Simulation summary

antipolar orthorhombic (Pbca) Hf0.5Zr0.5O2 co-doped with 3.12 cat.% La and 3.12 cat.% Ta, unstressed, disorder represented by a single Hf15Zr15LaTaO64 quasirandom cell by r²SCAN+rVV10 (remark: not checked against measurements) => E − E_Pca2_1 -17.4 meV per formula unit
the aqueous cleavage of the Si-Ge bond of SiH2(GeH3)-GeH3 (a cluster model of SiGe) by water, 3 further explicit waters, in pure water, an alternative to the lowest path found, direct path with no adduct by r²SCAN-D4/SMD//B3LYP-D4 (remark: this method missed its lab check; rough, as a constrained structure stands in for a saddle; ωB97M-V's barriers for Ge and SiGe are far above those from measured etch rates) => Gibbs free energy barrier at 25 °C (largest rise from the reactants or any preceding minimum) 117.0 kJ mol⁻¹
the gas-phase dissociation GaH2Br → GaHBr + H by CCSD(T)//ωB97X-D3(BJ) (remark: not checked against measurements) => bond cleavage energy at 0 K 3.33 eV
antipolar Pbca HfO2 (211) slab in vacuum (5 cation layers), indexing cell 10.0 Å × 5.2 Å × 5.0 Å, H2O uptake of 4 per 89 Å² per side by r²SCAN+rVV10 (remark: not checked against measurements; sensitive to the arrangement of H) => mean bond length of OH with 2 nearest-neighbour cations at the face of lower vacuum energy 2.14 Å, average Bader charge of OH bonded to 2 cations on the surface with the lower vacuum level -0.69 e, mean d(cation–H2O) for H2O bonded to 1 cation on the face with lower E_vac 2.25 Å, mean Bader charge on H2O coordinated to 1 cation on the lower-vacuum-level side 0.03 e
TaN (space group P-6m2), B migration by the interstitial mechanism, at rest B takes a site of N and pushes that atom out, in the fastest direction, within the (001) plane, under 1 bar each of B2H6 and H2, as if the solution stayed dilute and no compound formed by r²SCAN + harmonic transition-state theory (remark: not checked against measurements; reaching this path from the most stable site may cost more) => common logarithm of the permeability coefficient in atoms per metre per second at 100 °C -54.6, common logarithm of the permeability coefficient in atoms per metre per second at 400 °C -18.0, common logarithm of the permeability coefficient in atoms per metre per second at 800 °C -0.9
dissociative electron attachment to gas-phase CF3CH=CF2 forming CF3CCF2⁻ + H, parent molecule: 1,1,3,3,3-pentafluoropropene by ωB97M-V//ωB97X-D3(BJ) (remark: not checked against measurements) => thermodynamic threshold (T = 0 K) 2.02 eV
clean Cu(111), reaction HfCp(NMe2)3 → Hf(C5H5)(NMe2)2* + NMe2* (HfCp(NMe2)3 = (cyclopentadienyl)tris(dimethylamido)hafnium) at a full inhibitor layer of CF3COOH (bound by CF3COOH → C2O2F3* + ½ H2; 6.1 per nm²), less one molecule per cell,, supercell area 1.48 nm², p_gas = 10 Pa by transition-state theory on r²SCAN+rVV10 (remark: not checked against measurements; a surface atom is drawn up, over an unknown barrier; from a constrained structure, not a true saddle; the adsorbed precursor is ionized, so this holds only at about one per cell; the inhibitors move aside, over an unknown barrier; the product can fall back, so it assumes a further step that takes 1 s; with estimated vibrations) => log10(net TOF / s⁻¹) at 150 °C, without competing reactions -15.9, log10(net TOF / s⁻¹) at 250 °C, without competing reactions -16.1, log10(net TOF / s⁻¹) at 350 °C, without competing reactions -16.3
α-cristobalite SiO2(101) with single silanols (one OH per surface Si) at 4.9 per nm², reaction O-H* + Hf(MeCp)2Me(OMe) → O-Hf(MeCp)2(OMe)* + CH4 (first ligand exchange), 1.63 nm² surface cell by r²SCAN+rVV10 (remark: this method missed its lab check on barriers; a higher saddle may lie on the way) => activation energy from the adsorbed state 1.02 eV, transition-state energy relative to the separated reactants -0.18 eV, backward barrier from the adsorbed products 2.41 eV, effective energy barrier including the desorption step (largest climb from any state to any later state) 1.02 eV
Al3Ta (space group I4/mmm), interstitial Al, D022 structure by RPBE + defect scattering theory (remark: not checked against measurements; only the initial slope, as a whole at.% may add far less; may not be converged with the cell's size; a host atom left its site as it relaxed; spin-orbit coupling would change it) => Tr(Δρ0)/(3c) (c → 0) 26.9 μΩ cm per at.%
substitutional Cu (Ni site) at the (110) twin boundary of NiSi in the MnP structure, 2.94 at/nm² of solute by DFT-r2SCAN => shortest Cu–Si interatomic distance 2.36 Å, shortest Cu–Ni interatomic distance 2.63 Å, QTAIM (Bader) atomic charge of the Cu solute -0.12 e, Δδn (normal expansion, relative to clean GB) 0.06 Å
gas-phase reaction SnH2I2 → SnHI2 + H by a collision-limit estimate on PBE0-D3(BJ) (remark: not checked against measurements) => maximum possible log10 k∞ at 200 °C, k∞ in s⁻¹ -13.1, maximum possible log10 k∞ at 300 °C, k∞ in s⁻¹ -7.8, maximum possible log10 k∞ at 400 °C, k∞ in s⁻¹ -4.1
c-Si, In-B pair (InSi–BSi), charge -1, spin 1/2, about C3v symmetry, nucleus: In with 1 B at 2.46 Å and 3 Si at 2.56 Å, part of the defect, 2.46 Å from the atom with the most spin by DFT-HSE06 (remark: the isotropic part lacks core polarization) => isotropic hyperfine coupling constant a_iso for ¹¹⁵In -18.3 MHz, axial component of the ¹¹⁵In hyperfine tensor, (A∥ − a_iso)/2 86.6 MHz
first transition state in the aqueous cleavage of the Si-H bond of Si(OSiH3)(SiH3)2-H (a cluster model of silicon's native oxide) by OH⁻, 3 further explicit waters, etchant at 1 mol/L, associative path; at this point: Si-O forms and H transfer by B3LYP-D4/C-PCM => Si–H(leaving group) distance 1.479 Å, abs(ν_imag) 362 cm-1, Si···O distance for the bond being formed 2.558 Å, angle between the incoming and leaving groups at the reaction center 74 deg
gas-phase dissociative ionization e⁻ + GeCpCl3 → GeCl3 + Cp⁺ + 2 e⁻ by ωB97M-V//ωB97X-D3(BJ) (remark: not checked against measurements) => thermodynamic threshold (T = 0 K) 10.86 eV
SiC (space group P63mc), B on C's site at the Si core of the basal 30° Shockley partial, 4H polytype, Burgers vector 1/3⟨1-100⟩, line along ⟨11-20⟩, glide plane (0001), core structure: glide set, with its core atoms paired along the line, one defect per 12.3 Å of line by DFT-r2SCAN (remark: not checked against measurements) => Fermi level above the bulk VBM at which the defect at the core changes between charge states +1 and -1 0.98 eV, (0/-1) transition level above the bulk valence band maximum for the defect in bulk material 0.35 eV
reaction CoH(PF3)4(g) + AlH3(N(CH3)3)(g) → CoAl(s) + N(CH3)3(g) + 4 PF3(g) + 2 H2(g) by r²SCAN+rVV10//rev-vdW-DF2 (remark: this method missed its lab check, putting depositions too far uphill) => ΔEel for the reaction 1.81 eV, reaction Gibbs energy at 200 °C with all gaseous species at partial pressures of 1 bar -1.96 eV, reaction Gibbs energy at 300 °C with all gaseous species at partial pressures of 1 bar -2.67 eV, reaction Gibbs energy at 400 °C with all gaseous species at partial pressures of 1 bar -3.38 eV
CH3C* on Co/Si-terminated CoSi(100), surface cell area 1.17 nm² by optB88-vdW//rev-vdW-DF2 (remark: not checked against measurements; the surface itself rearranges) => mean formation energy per adsorbate at 8.5 per nm², against CH4(g) and H2(g) 2.38 eV, mean formation energy per adsorbate at 10.2 per nm², against CH4(g) and H2(g) 2.58 eV
surface reaction CH2OH_ads → CH2_ads + OH_ads at the Si/Ti-terminated (0001) surface of Ti5Si3 by harmonic transition-state theory on RPBE//rev-vdW-DF2 (remark: its magnetic state may differ from rev-vdW-DF2's; the program warned about an electronic state) => log₁₀ of the forward rate constant kf (s⁻¹) at 200 °C 12.1, log₁₀ of the forward rate constant kf (s⁻¹) at 300 °C 12.3, log₁₀ of the forward rate constant kf (s⁻¹) at 400 °C 12.4, log10 of the backward rate constant in site⁻¹ s⁻¹ at 300 °C and unit coverages -5.1
β-Si3N4(0001) with 6.0 Cl and 6.0 NH per nm², reaction Cl* + BuSH → SBu* + HCl (BuSH = butanethiol), 1.50 nm² cell by r²SCAN+rVV10 (remark: not checked against measurements) => energy change of reaction from isolated reactants to adsorbed products 0.03 eV, reaction energy to the fully separated products, referenced to the separated reactants 0.26 eV, byproduct desorption energy, E_des 0.23 eV
gaseous Mn(OH)2, name: dihydroxomanganese by ωB97M-V//ωB97X-D3(BJ) => Mn(4s) character of the attached electron's orbital at the anion's equilibrium geometry 60 %, Mn(3d) character of the attached electron's orbital at the anion's equilibrium geometry 23 %, fraction of the excess-electron orbital not spanned by the occupied free-atom shells at the anion equilibrium geometry 13 %, r_rms (added-electron orbital, anion at its optimized geometry) 2.4 Å
clean Mo(110), reaction Mo(cht)(CO)3 → Mo(cht)(CO)2* + CO* (Mo(cht)(CO)3 = tricarbonyl(cycloheptatriene)molybdenum) at a full inhibitor layer of butylphosphonic acid (bound by BuPO3H2 → PC4H10O3* + ½ H2; 5.9 per nm²), less one molecule per cell,, supercell area 1.54 nm², p_gas = 10 Pa by transition-state theory on rev-vdW-DF2//r²SCAN+rVV10 (remark: not checked against measurements; from a constrained structure, not a true saddle; the final products' energy is unknown; the inhibitors move aside, over an unknown barrier; the reference layer relaxed to a lower form; with estimated vibrations) => log10(net TOF / s⁻¹) at 150 °C, without competing reactions -94.6, log10(net TOF / s⁻¹) at 250 °C, without competing reactions -77.4, log10(net TOF / s⁻¹) at 350 °C, without competing reactions -65.6
isolated Cu⁰–Pt⁰ atom pair, sign convention: + for a positive Pt end, state: lowest found by scalar-relativistic r²SCAN => dipole moment at R = 1.4 Å 0.23 D, dipole moment at R = 1.5 Å -0.20 D, dipole moment at R = 1.6 Å -0.53 D, dipole moment at R = 1.8 Å -1.02 D, dipole moment at R = 2 Å -1.34 D, dipole moment at R = 2.2 Å -1.56 D
TbScO3 (hexagonal, 4H polytype), P31c phase, no external stress by HSE06 on r²SCAN+rVV10 geometries (remark: not checked against measurements; the 4H hexagonal cell's phonons weren't tested; 4f levels left out) => computed bandgap 5.66 eV
perovskite-structured CaTiO3, (001) film at +3% biaxial strain, space group Pmn21, pseudocubic axes a ≤ b by PBEsol on r²SCAN+rVV10 geometries (remark: not checked against measurements) => average Born effective charge of O along the a axis -2.76 e, average O Born charge Z* parallel to b -2.76 e, mean Z*cc(O) -3.05 e